First-principles data

* SiH3 adsorbed on Si-terminated MnP-type RhSi(011) (axes b < a < c) precovered with 4.4 CH2CHCH2 per nm², 1.58 nm² cell: rev-vdW-DF2 d(Si_ads–Rh_surf), shortest 2.33 Å, d(H_ads–Rh_surf), shortest 1.76 Å, longest intra-adsorbate Si-H bond length 1.71 Å